{"formula": "Hf2V2CN3", "sg": "P4/mmm", "xc": "DFT (PBEsol)", "lowest zone-center optical phonon frequency (negative if imaginary) [1/cm]": 113.1}
{"formula": "Rb2CaMgSb2", "sg": "P-4m2", "xc": "DFT (LDA)", "lowest zone-center optical phonon frequency (negative if imaginary) [1/cm]": 62.95}
{"formula": "Ge5Si", "sg": "I-4m2", "xc": "DFT (r2SCAN)", "lowest zone-center optical phonon frequency (negative if imaginary) [1/cm]": 81.59, "directionally averaged lattice thermal conductivity κL at 300 K [W/m-K]": 46.89, "lattice thermal conductivity perpendicular to the c axis at 300 K [W/m-K]": 51.10, "direction-averaged lattice contribution to the thermal conductivity at 300 K with every element isotopically pure [W/m-K]": 53.42}
{"formula": "Mg2LaTaO6", "sg": "R-3", "xc": "DFT (r2SCAN)", "lowest zone-center optical phonon frequency (negative if imaginary) [1/cm]": 69.02, "mean electronic dielectric constant ε∞": 3.981, "long-wavelength index of refraction (isotropic average)": 1.995, "linear birefringence (e-ray index minus o-ray index)": 0.045}